At the DFT-PBE level, a gallium-for-aluminum substitution in InAlAsBi [No. 156] (on 1 of 9 sublattice sites) shows a calculated E$_{LUMO}$ − E$_{HOMO}$ of 0.000 eV.

According to DFT-HSE06, a neutral Ga vacancy (site 1 of 2) in YGa2N3 [P3m1] (24-atom cell) has a calculated E$_{LUMO}$ − E$_{HOMO}$ of 1.259 eV, a total magnetic moment per cell of 3 Bohr magnetons and a largest local magnetic moment (spin contribution) of 0.645 Bohr magnetons.

At the DFT-HSE06 level, a vanadium-for-hafnium substitution in Li$_6$Hf$_2$O$_7$ [No. 15] (on 1 of 4 sublattice sites) shows a calculated E$_{LUMO}$ − E$_{HOMO}$ of 3.036 eV, a total magnetic moment per cell of 1 Bohr magnetons and a largest local magnetic moment (spin contribution) of 0.975 Bohr magnetons.

At the DFT-PBEsol level, a tin-for-phosphorus substitution in ordered InP$_{0.25}$As$_{0.5}$Sb$_{0.25}$ [No. 156] (on 1 of 4 sublattice sites) shows a calculated E$_{LUMO}$ − E$_{HOMO}$ of 0.000 eV.

According to DFT-PBE, a neutral Al vacancy (next to 1 As and 3 Sb) in Ga2Al2As3Sb [R3m] (32-atom cell) has a calculated E$_{LUMO}$ − E$_{HOMO}$ of 0.000 eV.

According to RPBE, a boron-for-carbon substitution (site 1 of 7) in 21R-carborundum (dopant: B, 14.3%) has a calculated E$_{LUMO}$ − E$_{HOMO}$ of 0.000 eV.

At the DFT-PBE level, a carbon-for-nitrogen substitution (site 2 of 4) in ordered In$_{0.75}$Ga$_{0.25}$N [No. 156] (on 1 of 16 sublattice sites) shows a calculated E$_{LUMO}$ − E$_{HOMO}$ of 0.000 eV.

According to DFT (LDA), a bismuth-for-tellurium substitution in ordered HgTe$_{0.25}$S$_{0.75}$ [No. 215] (on 1 of 4 sublattice sites) has a calculated E$_{LUMO}$ − E$_{HOMO}$ of 0.000 eV.